We ran HSE on the (101) facet of cooperite (PtS) (18.1 Å thick) and found that its VBM depth below vacuum is 6.12 eV.
We ran SevenNet-0 (machine-learned potential) on a fluorine atom occupying an oxygen lattice site in Al6O (space group R-3m, #166) (sublattice concentration 1/4) and found that its substitutional energy is 1.29 eV.